At the r2SCAN+U level, Ni<sub>4</sub>AmO<sub>8</sub> (space group C2/m, no. 12) shows an electron effective mass in a direction tilted 5 degrees from the perpendicular to the ab plane of 2.5 m_e, an electron effective mass along [010] of 2.8 m_e and an electron effective mass along a direction 5° from [100] of 3.0 m_e.